Computed values

| formula | symmetry | method | remark | result |
|---|---|---|---|---|
| SrRhSn | P4/nmm | AM05 | doubtful: the result may owe much to the strain of another method's geometry | density of states within about 0.2 eV of the Fermi level 0.853 states/eV per atom |
| BaCaAu2 | P4/mmm | DFT-PBEsol | - | density of states within about 0.2 eV of the Fermi level 0.712 states/eV per atom; shear modulus (Hill average) 18.40 GPa; Young's modulus (Hill average) 48.70 GPa; elastic constant C11 62.41 GPa; elastic constant C12 35.14 GPa; elastic constant C13 35.54 GPa |